formula & space group & system & method & remark & result \\
\hline
MgTe3Zn2 & Pmm2, No. 25 & - & PBEsol & doubtful: it includes the strain energy of another functional's geometry & heat of formation -0.52 eV per atom \\
Ag2CoSi2O6 & Fdd2 & - & PBE+U & - & maximum atom-resolved spin moment 2.700 μ_B \\
ordered MoS0.25Se1.75 & Pm, No. 6 & +2% uniaxial strain along [100], other dimensions held & r²SCAN+D3(BJ) & - & hole effective mass mh* harmonically averaged over directions 0.855 m_0; E_strained − E_unstrained 4.603 meV/atom; σ (uniaxial, tension positive) 3.584 GPa \\
ordered W0.5Mo0.5N & P3m1, No. 156 & - & revPBE & - & average volume per atom 12.0 Å³/atom \\